| Crystal | Space group | Theory | E_mix (ref. W2IrCu and Mo2IrCu, both I4/mmm) [meV/atom] |
|---|---|---|---|
| MoWIrCu | F222 | RPA@r²SCAN | -7.146 |